Calculated properties

SiHCl3 on an a-Al2O3 surface with an OH density of 7.2 nm⁻², coverage 0.90 per nm², reacted: split into SiOH2Cl2 (with OH from the surface, unbound) and Cl (on Al), 1 Si-Cl bond opened | ωB97M-V//r²SCAN+rVV10 (remark: not checked against measurements; one small patch, and a learned potential made the glass; the surface is metastable, as it has a lower form; other products may be lower) | reactive adsorption energy relative to the gas-phase molecule (negative = exothermic) -1.51 eV
F2 adsorbate on hydroxylated monoclinic HfO2(-111) with surface densities of 2.3 nm⁻² terminal OH, 2.3 nm⁻² bridging OH and 2.3 nm⁻² H2O, coverage 0.76 per nm², reacted: split into 2 × F (on Hf), 1 F-F bond opened | RPBE-D3//r²SCAN+rVV10 (remark: not checked against measurements; other products may be lower) | reactive adsorption energy relative to the gas-phase molecule (negative = exothermic) -3.16 eV
CoCp(CO)2 adsorbed on Si(100)-(2×1), with one F on each dimer atom, coverage 0.85 per nm², reacted: 1 of its O on 1 Si, 1 of its C on 1 Si, inserted into a surface bond, and in the surface 1 Si-Si bond opened | HSE06-D3//r²SCAN+rVV10 (remark: not checked against measurements; other products may be lower) | reactive adsorption energy relative to the gas-phase molecule (negative = exothermic) -0.48 eV
silylating agent trimethylchlorosilane adsorbed on unpassivated ruthenium (0001), coverage 0.99 per nm², reacted: split into SiC3H9 (on Ru) and Cl (on Ru), 1 Si-Cl bond opened | r²SCAN+rVV10 (remark: this method missed its lab check; other products may be lower) | reactive adsorption energy relative to the gas-phase molecule (negative = exothermic) -2.24 eV
HF adsorbed on fluorinated bixbyite Y2O3(111) with 9.3 F per nm², coverage 0.52 per nm², reacted: split into F (on Y) and H (on O), 1 F-H bond opened | r²SCAN+rVV10 (remark: not checked against measurements; one of several forms of this termination; other products may be lower) | reactive adsorption energy relative to the gas-phase molecule (negative = exothermic) -1.63 eV
SiH3(NiPr2) adsorbed on bare β-Ga2O3(010), coverage 0.73 per nm², reacted: split into SiC6H16N (on Ga and O) and H (on Ga), 1 Si-H bond opened | ωB97M-V//r²SCAN+rVV10 (remark: not checked against measurements; the surface is metastable, as it has a lower form; other products may be lower) | reactive adsorption energy relative to the gas-phase molecule (negative = exothermic) -3.67 eV
HBr adsorbed on bare bixbyite-structured In2O3(111), coverage 0.56 per nm², reacted: split into Br (on In) and H (on O), 1 Br-H bond opened | ωB97M-V//r²SCAN+rVV10 (remark: not checked against measurements; other products may be lower) | reactive adsorption energy relative to the gas-phase molecule (negative = exothermic) -3.11 eV
CF/α-quartz SiO2(0001), geminal silanol density 9.7 nm⁻², coverage 0.70 per nm², reacted: CHOF (with OH from the surface, on Si) | RPBE-D3//r²SCAN+rVV10 (remark: the same calculation in r2SCAN+rVV10 missed its lab check; other products may be lower) | reactive adsorption energy relative to the gas-phase molecule (negative = exothermic) -1.62 eV
XeF2 adsorption complex on fully NH-terminated TiN(111), the NH sitting in the following N layer positions, coverage 1.08 per nm², reacted: split into Xe (unbound) and 2 × F (on Ti), 2 Xe-F bonds opened | vdW-DF2 (remark: not checked against measurements; an idealized termination) | reactive adsorption energy relative to the gas-phase molecule (negative = exothermic) -6.31 eV
SiH2 adsorbed on Ir(111)-(2×2)-O with 0.25 ML O in fcc hollows, coverage 0.98 per nm², reacted: split into SiH (on Ir and O) and H (on Ir), 1 Si-H bond opened | rev-vdW-DF2 (remark: not checked against measurements; other products may be lower) | reactive adsorption energy relative to the gas-phase molecule (negative = exothermic) -5.31 eV
HBr adsorbed on the Mo(110)(2×1)-O surface with O in threefold hollows at 1/2 ML, coverage 0.89 per nm², reacted: split into Br (on Mo) and H (on Mo), 1 Br-H bond opened | r²SCAN+rVV10 (remark: not checked against measurements) | reactive adsorption energy relative to the gas-phase molecule (negative = exothermic) -2.29 eV
ClF3 on the Ge(100)-(2×1):Cl surface, one Cl on every dimer atom, coverage 0.78 per nm², reacted: split into Cl (on Ge) and 3 × F (on Ge), 3 Cl-F bonds opened | ωB97M-V//r²SCAN+rVV10 (remark: not checked against measurements; other products may be lower) | reactive adsorption energy relative to the gas-phase molecule (negative = exothermic) -8.26 eV
AlMe3 adsorbed on bare NiSi(010), in the setting Pnma, whose b is the shortest axis, coverage 0.89 per nm², reacted: split into AlC2H6 (on Ni and Si) and CH3 (on Si), 1 Al-C and 1 C-H bonds opened and 1 Al-H bond formed | vdW-DF2 (remark: not checked against measurements; the thin slab distorts; counts from the monomer, though the vapour can be largely dimers; the surface is metastable, as it has a lower form; other products may be lower) | reactive adsorption energy relative to the gas-phase molecule (negative = exothermic) -1.33 eV
MgCp2 adsorbed on bare amorphous InGaZnO4, coverage 0.86 per nm², reacted: split into MgC5H5 (on O and Zn) and C5H5 (on In), 5 Mg-C bonds opened | RPBE-D3//r²SCAN+rVV10 (remark: not checked against measurements; one small patch, and a learned potential made the glass; other products may be lower) | reactive adsorption energy relative to the gas-phase molecule (negative = exothermic) -3.12 eV
H2S/wz-ZnO(10-10), hydroxylated (terminal OH: 3.0 nm⁻², bridging OH: 3.0 nm⁻², H2O: 3.0 nm⁻²), coverage 0.75 per nm², reacted: split into SH (on Zn) and H (on O), 1 S-H bond opened | ωB97M-V//r²SCAN+rVV10 (remark: not checked against measurements; other products may be lower) | reactive adsorption energy relative to the gas-phase molecule (negative = exothermic) -0.61 eV
acetylacetone (enol) adsorbed on β-Si3N4(0001) with 6.0 NH2 and 6.0 NH per nm², coverage 0.67 per nm², reacted: split into C5H7O2 (unbound) and H (on N), 1 O-H bond opened | r²SCAN+rVV10 (remark: not checked against measurements; other products may be lower) | reactive adsorption energy relative to the gas-phase molecule (negative = exothermic) -0.57 eV